Simulation summary

Crystal	Space group	System	Theory	Remark	Result
MgZnO2	R3m	under biaxial strain of +2.4% in the (0001) plane, other dimensions fixed	GGA-PBEsol	-	⟨dNN⟩ 1.998 Å; smallest first-neighbour distance of zinc 1.994 Å; distance from Zn to its farthest first-shell neighbor 2.015 Å
BaSrTi2O6	P4/mmm	+1.5% shear strain between [110] and [001]	GLLB-SC	doubtful: the result may have an error that comes from the set-up or the analysis	me* 0.77 m_e
InCuBr3	P21/c	-	GGA-PBEsol	-	mean atomic volume 25 Å3/atom
W2Mo2Ge3Si5	Pm	-	GGA-PBEsol	-	a-axis lattice constant 4.592 Å; b 4.584 Å; c-axis lattice parameter 7.944 Å; crystallographic density Dx 9.114 g/cc; ⟨dNN⟩ 2.601 Å; conventional-cell β 90.15 deg
cobalt monosilicide	P63/mmc	-	GGA-PBE	-	mean atomic volume 12 Å3/atom
lutetium(III) chloride	P63/m	-	GGA-PBEsol	-	lowest optical-branch frequency at the BZ center (negative for an imaginary mode) 42.22 cm⁻¹; average high-frequency dielectric constant 3.806; isotropically averaged refractive index n(λ → ∞) 1.951; optical anisotropy Δn (ne − no) 0.138
Mg5Zn2O7	R-3m	-0.75% uniaxial strain along [11-20]	GGA-PBEsol	-	mean atomic volume 9 Å3/atom
Pb2Cd2SeTe3	Pmmm	-	GGA-PBEsol	-	heat of formation -0.3 eV/atom